Simulation summary

BaNi3FeO8 (space group C2/m, no. 12); r2SCAN+U; E_f -1.38 eV per atom
Lu2TiO5 (space group Cmcm); r2SCAN; density of states effective mass for electrons 11 m_0; CB effective density of states at 300 K 9.1e+20 cm^-3; energy difference between the first and second conduction bands 0.00 eV; effective mass (holes) 1.8 m_0; DOS effective mass m*_DOS (holes) 2.7 m_0; Nv at 300 K 1.1e+20 cm^-3